Crystal	Space group	Theory	Electronic permittivity
cubic strontium germanate (SrGeO$_3$)	#221	DFT (r2SCAN)	4.27
Ba3V4O13	C2/c	r2SCANh	3.20